Simulation summary

[PBE] monoclinic AlGa2N4Y (Pm) (remark: doubtful: it includes the strain energy of another functional's geometry): formation energy per atom = -0.85 eV atom⁻¹
[MACE-MPA-0 (machine-learned potential)] hexagonal AgO3Y (P63cm): formation energy per atom = -1.87 eV atom⁻¹
[PET-OMat-S (machine-learned potential)] Ru2RhNi (Pmmm): formation energy per atom = 0.12 eV atom⁻¹
[MACE-MPA-0 (machine-learned potential)] Li2Cr2CS (P4mm): formation energy per atom = -0.27 eV atom⁻¹
[SevenNet-0 (machine-learned potential)] monoclinic GeK2O4Pb (C2): formation energy per atom = -1.61 eV atom⁻¹
[PET-OMat-S (machine-learned potential)] Ge2S3Se (P3m1) (remark: doubtful: it includes the strain energy of another functional's geometry): formation energy per atom = -0.16 eV atom⁻¹
[SCAN] orthorhombic ordered Al0.75In0.25Sb0.5As0.5 (Pmm2): formation energy per atom = -0.33 eV atom⁻¹
[LDA] orthorhombic MgP2Si (Pna21): formation energy per atom = -0.41 eV atom⁻¹
[PBEsol] rhombohedral C5GeSi5Sn (R3): formation energy per atom = 0.13 eV atom⁻¹
[PET-OMAD-S (machine-learned potential)] hexagonal KSbZn (P63mc): formation energy per atom = -0.28 eV atom⁻¹
[r2SCAN] orthorhombic ordered Sn0.25Ge0.25Si0.5O2 (Pmmm) (remark: doubtful: it includes the strain energy of another functional's geometry): formation energy per atom = -2.23 eV atom⁻¹
[r2SCAN] hexagonal Ag2In (P63/mmc): formation energy per atom = -0.01 eV atom⁻¹
[r2SCAN] BiInO2Te (I4mm) (remark: doubtful: it includes the strain energy of another functional's geometry): formation energy per atom = -1.02 eV atom⁻¹
[LDA] Sn2OS (P-4m2): formation energy per atom = -0.56 eV atom⁻¹
[PBEsol] Sr2HfTiO6 (P4/mmm) (remark: doubtful: it includes the strain energy of another functional's geometry): formation energy per atom = -3.28 eV atom⁻¹
[MACE-MPA-0 (machine-learned potential)] tetragonal LuN2Y (P4/mmm): formation energy per atom = -1.81 eV atom⁻¹
[PBE] trigonal CCr4NSn2 (P-3m1) (remark: doubtful: it includes the strain energy of another functional's geometry): formation energy per atom = -0.04 eV atom⁻¹
[LDA] trigonal AsNPbV (P3m1): formation energy per atom = -0.31 eV atom⁻¹
[r2SCAN] rhombohedral BaBiO3 (R-3) (remark: doubtful: it includes the strain energy of another functional's geometry): formation energy per atom = -2.03 eV atom⁻¹
[PET-OMat-S (machine-learned potential)] hexagonal ordered Ta0.2Nb0.8C (P-6m2): formation energy per atom = -0.16 eV atom⁻¹
[r2SCAN+SOC] tetragonal C4In4Th (I4/m) (remark: doubtful: it includes the strain energy of another functional's geometry): formation energy per atom = 0.59 eV atom⁻¹
[optB86b-vdW] hexagonal Mg2O3Zn (P-6m2): formation energy per atom = -2.45 eV atom⁻¹
[PET-OMat-S (machine-learned potential)] trigonal AlGe2SbTe5 (P3m1) (remark: doubtful: it includes the strain energy of another functional's geometry): formation energy per atom = -0.17 eV atom⁻¹
[LDA] tetragonal ordered HfGeSe0.5S0.5 (P4mm): formation energy per atom = -1.15 eV atom⁻¹